Calculated properties

DFT-LDA gives Zn₄SeTe₃ (Cm) a volume per atom of 25.6 Å^3/atom.
DFT (PBEsol) gives CdZn₃S₃Se (Cm) an average electron effective mass of 0.14 mₑ.
r2SCAN meta-GGA predicts that Au on the Hg site (Au_Hg) in K₂HgSnSe₄ (I4̄2m) (substituted fraction x = 1/4) has a cell length a of 8.094 angstrom, a lattice constant c of 7.069 angstrom, an average distance from the dopant site to its 4 nearest neighbors of 2.655 angstrom and a volumetric strain based on volume per atom of -0.406 %.
HISS predicts that the (110) ScZrRuIn surface (P4mm) (11.4 Å thick layer) (remark: doubtful: it includes the strain energy of another functional's geometry) has a surface energy γ of 1.75 J m⁻².
r2SCAN meta-GGA gives Ba₂AuS₃ (C2/m) an electronic DOS in a window of about ±0.4 eV centered on the Fermi energy of 0.089 states/eV per atom.
r2SCAN+rVV10 gives Na on the Ca site (Na_Ca) in CaAgRhH₆ (F4̄3m) (substituted fraction x = 1/8) (remark: doubtful: the moment doesn't fit the electron count, so bands are partly filled on this k-mesh) a net spin magnetisation per cell of 0.786 μ_B and a highest spin moment of any atom of 0.041 μ_B.
DFT (PBEsol) gives Al4Co4Ni4CuAg3 (Immm) an electronic DOS in a window of about ±0.4 eV centered on the Fermi energy of 0.884 states/eV per atom, a spin polarization P close to the Fermi level of -48.90 %, a highest spin moment of any atom of 0.870 μ_B and a mixing energy relative to AlCoNiCu and AlCoNiAg in the Pmmm structure of 5.324 meV atom⁻¹.
DFT (PBEsol) predicts that SrWGaO₅ (C2/c) has a Debye temperature from elastic wave velocities of 366.4 K.